r2SCAN+rVV10 gives D03 LaMg<sub>3</sub> (111)/tetragonal MgF<sub>2</sub> (101), lattice match 2 (remark: this method failed a lab check: work of separation) a work per unit area to separate the interface into two free surfaces of 0.872 J/m².